Calculated properties

Q: What does r2SCAN give for tetragonal LaPd2Ge2 (I4/mmm)?
A: The lattice parameter a is 4.385 Å, the lattice parameter c is 10.12 Å, the density ρ is 8.478 g cm⁻³, the mean nearest-neighbour (NN) spacing is 2.689 Å and the avg. distance from La to its 16 NNs is 3.347 Å.
In experiments on LaPd2Ge2 (I4/mmm), a = 4.338, c = 10.063 Å (CeAl2Ga2 type).

Q: What does PBEsol give for orthorhombic ordered Hf0.5Ti0.5NbSi4 (Amm2)?
A: The lattice parameter a is 7.189 Å, the cell parameter along the b axis is 3.565 Å, the lattice parameter c is 13.85 Å, the density ρ is 5.959 g cm⁻³, the mean nearest-neighbour (NN) spacing is 2.510 Å and the avg. distance from Nb to its 10 NNs is 2.703 Å.

Q: What does PBE+D3(BJ) give for an isolated sheet of ordered In0.5Ga0.5Se0.5Te0.5 (two layers, parallel, Se over a hollow)?
A: The lattice parameter a is 4.041 Å, the mean nearest-neighbour (NN) spacing is 2.639 Å, the vertical distance between the top and bottom atoms is 13.62 Å and the vertical separation of the two layer centers is 8.382 Å.

Task: estimate the r2SCAN result for orthorhombic TiCoPtAl (Pmmm).
Answer: lattice parameter a 3.516 Å, cell parameter along the b axis 3.863 Å, lattice parameter c 4.030 Å, density ρ 9.977 g cm⁻³, mean nearest-neighbour (NN) spacing 2.612 Å and avg. distance from Ti to its 12 NNs 2.692 Å

Q: What does PBE give for ZrTiSi2 (Pmn21)?
A: The lattice parameter a is 3.729 Å, the cell parameter along the b axis is 6.769 Å, the lattice parameter c is 5.182 Å, the density ρ is 4.958 g cm⁻³, the mean nearest-neighbour (NN) spacing is 2.546 Å and the avg. distance from Ti to its 7 NNs is 2.656 Å.

Task: estimate the rev-vdW-DF2 result for an isolated sheet of Si (elemental silicon) (two layers, parallel, Si over Si).
Answer: lattice parameter a 4.127 Å, mean nearest-neighbour (NN) spacing 2.383 Å, vertical distance between the top and bottom atoms 2.414 Å and vertical separation of the two layer centers 2.414 Å

Q: What does r2SCAN give for tetragonal ordered In0.5Ga0.25Al0.25Sb (P-4m2)?
A: The lattice parameter a is 4.492 Å, the lattice parameter c is 12.72 Å, the density ρ is 5.262 g cm⁻³, the mean nearest-neighbour (NN) spacing is 2.722 Å and the avg. distance from Sb to its 4 NNs is 2.753 Å.

Task: estimate the PBEsol result for MnSnNP (P3m1).
Answer: lattice parameter a 3.321 Å, lattice parameter c 6.722 Å, density ρ 5.655 g cm⁻³, mean nearest-neighbour (NN) spacing 2.037 Å and mean nearest-neighbor distance d_NN(Mn) 1.894 Å

Task: estimate the r2SCAN result for trigonal ordered ZnS0.5Se0.5 (P3m1).
Answer: lattice parameter a 3.900 Å, lattice parameter c 6.413 Å, density ρ 4.752 g cm⁻³, mean nearest-neighbour (NN) spacing 2.364 Å and avg. distance from S to its 4 NNs 2.358 Å

Task: estimate the r2SCAN result for CsSnIBr2 perovskite (P4/mmm).
Answer: lattice parameter a 5.846 Å, lattice parameter c 6.258 Å, density ρ 4.179 g cm⁻³, mean nearest-neighbour (NN) spacing 3.206 Å and avg. distance from I to its 2 NNs 3.129 Å

Q: What does PBE+D3(BJ) give for an isolated sheet of ordered In0.5Ga0.5S (two layers, turned 180°, S over S)?
A: The lattice parameter a is 3.725 Å, the mean nearest-neighbour (NN) spacing is 2.445 Å, the vertical distance between the top and bottom atoms is 13.53 Å and the vertical separation of the two layer centers is 8.587 Å.

Task: estimate the PBE result for CoB (Cmcm).
Answer: lattice parameter a 2.861 Å, cell parameter along the b axis 7.191 Å, lattice parameter c 3.036 Å, density ρ 7.419 g cm⁻³, mean nearest-neighbour (NN) spacing 1.959 Å and avg. distance from Co to its 7 NNs 2.115 Å
In the lab, CoB (Pnma) shows a density of 7.25 g/cm³ (291 K).